ruthenium thermal ALD on the Ru(0001) surface by alternating RuOF$_4$ and CH$_3$CH(CH$_3$)OH pulses (doses: 10 Pa for 2 s then 100 Pa for 10 s, with 5 s purges) was studied in a mean-field microkinetic model on optB88-vdW//rev-vdW-DF2 (worse than guessing on published processes) (remark: this model missed its lab check; no growth of Ru, with solid RuO2 favoured; that may be false, as this functional puts deposition too far uphill; not yet steady), where its net areal density of Ru atoms added per cycle at 400 °C equals 0.00 atoms/nm².